Simulation summary

We ran r2SCAN meta-GGA on a sheet of TiSSe (remark: doubtful) and found that its work function is 5.45 eV.